| Crystal | Space group | Functional | Remark | Atomic volume [Å3/atom] |
|---|---|---|---|---|
| Cs2InBr5 | #107 | r2SCAN | - | 42.1 |
| Ag3Al5 | #123 | PBEsol | - | 16.3 |
| Pb2Hg2SeS3 | P3m1 | r2SCAN | - | 27.7 |
| InGa5Al2N4P4 | P1 | PBEsol | doubtful: it relaxed to a cell whose proportions differ from the given one's by over 8% | 15.7 |
| CaCdPH | #186 | HSE06 | - | 19.1 |
| MgLa2SiO6 | #87 | rMS-RPBEl | - | 11.3 |
| GaAl4PAs4 | #44 | r2SCAN | - | 22.4 |
| Pb2Si7Ge | Cm | PBEsol | - | 23.4 |